DFT results

When monoclinic S2 Se2 Sn1 Ti1 in P2/m, no. 10 is calculated with PBE+D3(BJ), the mean density of states in a window of roughly ±0.2 eV centred on EF is 0.260 states/eV per atom.

We ran r2SCAN meta-GGA on tetragonal Ge2 Ru2 Th1 in I4/mmm, no. 139 and found that its mean density of states in a window of roughly ±0.2 eV centred on EF is 0.440 states/eV per atom.

We ran WC on tetragonal C2 Nb1 Si1 in P-4m2, no. 115 and found that its mean density of states in a window of roughly ±0.2 eV centred on EF is 0.644 states/eV per atom and its mean Fermi speed is 3.411 10⁵ m/s.

When CrMoN2 in Pmm2 (-1.5% biaxial strain in the (001) plane, other dimensions held) is calculated with r2SCAN meta-GGA, the mean density of states in a window of roughly ±0.2 eV centred on EF is 0.574 states/eV per atom and the mean Fermi speed is 3.755 10⁵ m/s.

When tetragonal Bi1 Fe1 K1 O6 Ta1 in P4mm, no. 99 is calculated with DFT (PBE), the mean density of states in a window of roughly ±0.2 eV centred on EF is 0.375 states/eV per atom, the electron spin polarization in an energy window around EF is -23.58 % and the highest spin magnetic moment among all atomic sites is 3.673 μ_B.

We ran DFT (PBE) on rhombohedral ordered W0.75Mo0.25 in R-3m, no. 166 and found that its mean density of states in a window of roughly ±0.2 eV centred on EF is 0.496 states/eV per atom and its mean Fermi speed is 7.542 10⁵ m/s.

When orthorhombic Co1 Fe1 in Pmm2, no. 25 (-3% biaxial strain parallel to (001)) is calculated with DFT (PBEsol), the mean density of states in a window of roughly ±0.2 eV centred on EF is 0.944 states/eV per atom, the electron spin polarization in an energy window around EF is -56.29 %, the highest spin magnetic moment among all atomic sites is 2.548 μ_B and the mean biaxial stress (tension positive) is -15.21 GPa. Measurements on unstrained Co1 Fe1 (Pm-3m) find an ordered moment of 2.9 μB (for Fe, ordered alloy, neutron diffraction and magnetometer).

When Ti in P6/mmm is calculated with DFT-LDA, the mean density of states in a window of roughly ±0.2 eV centred on EF is 0.945 states/eV per atom and the mean Fermi speed is 2.242 10⁵ m/s.

When cubic C1 Ga1 Pr3 in Pm-3m, no. 221 is calculated with DFT (PBE), the mean density of states in a window of roughly ±0.2 eV centred on EF is 3.915 states/eV per atom, the electron spin polarization in an energy window around EF is 83.55 % and the highest spin magnetic moment among all atomic sites is 1.853 μ_B.

We ran DFT (PBE) on orthorhombic Mo3 Ru5 in Pmm2, no. 25 (-3% biaxial strain parallel to (001)) and found that its mean density of states in a window of roughly ±0.2 eV centred on EF is 1.018 states/eV per atom, its strain-induced change in total energy is 45.27 meV per atom and its mean biaxial stress (tension positive) is -17.03 GPa.

We ran r2SCAN meta-GGA on monoclinic Mo1 Si6 Ta1 W1 in Cm, no. 8 (under +1.5% shear between [100] and [010]) and found that its mean density of states in a window of roughly ±0.2 eV centred on EF is 0.240 states/eV per atom.

When tetragonal Nb1 O6 Ru1 Sr2 in I4/m, no. 87 ((001) plane strained biaxially by -1.5%, remaining dimensions unchanged) is calculated with rSCAN, the mean density of states in a window of roughly ±0.2 eV centred on EF is 0.298 states/eV per atom, the electron spin polarization in an energy window around EF is -99.79 % and the highest spin magnetic moment among all atomic sites is 0.817 μ_B.

When Ti2V2Si3Ge in Pm (+2.4% uniaxial strain along [100], other dimensions held) is calculated with PW91, the mean density of states in a window of roughly ±0.2 eV centred on EF is 0.714 states/eV per atom.

We ran DFT (PBEsol) on C15 ThIr2 and found that its mean density of states in a window of roughly ±0.2 eV centred on EF is 0.947 states/eV per atom, its shear modulus (VRH average) is 86.52 GPa, its E_VRH is 230.1 GPa, its elastic modulus C11 is 307.1 GPa, its elastic modulus C12 is 183.8 GPa and its elastic modulus C44 is 108.6 GPa.

We ran DFT (PBEsol) on hexagonal dinickel germanide in P6_3/mmc, no. 194 (at 6 GPa) and found that its mean density of states in a window of roughly ±0.2 eV centred on EF is 0.577 states/eV per atom.

We ran DFT (PBEsol) on tetragonal Ba1 Bi4 Ca1 Mn2 in P4mm, no. 99 (-1% biaxial strain parallel to (100)) (remark: not the ground state; doubtful) and found that its mean density of states in a window of roughly ±0.2 eV centred on EF is 0.656 states/eV per atom.